Computed values

Task: estimate the MS-PBEl result for a CuAgYLa(110) slab (F-43m) (7.6 Å thin film) (remark: doubtful: it includes the strain energy of another functional's geometry).
Answer: specific surface energy 0.90 J/m²